First-principles data

Q: What does HSE06-D3(BJ)//r2SCAN+rVV10 give for the etch step (*O)3Si(OH) + H3PO4(g) → (*O)2Si(OH)(OPO(OH)2) + *OH (H3PO4 breaking the Si-O back bond) on SiO2(101) surface in the α-cristobalite phase with a silanol number of 4.9 OH/nm² (single silanols) (periodic slab with a lateral area of 1.63 nm²) (remark: r2SCAN+rVV10 missed its lab check on barriers)?
A: The activation barrier (from the adsorbed state) is 1.34 eV, the transition-state energy (relative to the separated reactants) is -0.01 eV, the reverse barrier is 0.10 eV and the overall barrier (largest rise from any state to a later one) is 1.34 eV.

Q: What does HSE06-D3(BJ)//r2SCAN+rVV10 with a ωB97M-V cluster correction give for the etch step (*Si)2(*SiCl)Si• + BCl3(g) → (*Si)2(*SiCl)SiCl + BCl2(g) (the dangling bond taking Cl from BCl3) on Cl-terminated Si(100)-(2×1), one Cl per dimer atom (lateral cell area of 1.18 nm²) (remark: r2SCAN+rVV10 missed its lab check on barriers; semilocal DFT tends to lower or remove radicals' barriers)?
A: The activation barrier (from the adsorbed state) is 1.28 eV, the transition-state energy (relative to the separated reactants) is 0.93 eV, the reverse barrier (from the adsorbed products) is 0.23 eV and the overall barrier (largest rise from any state to a later one, desorption included) is 1.28 eV.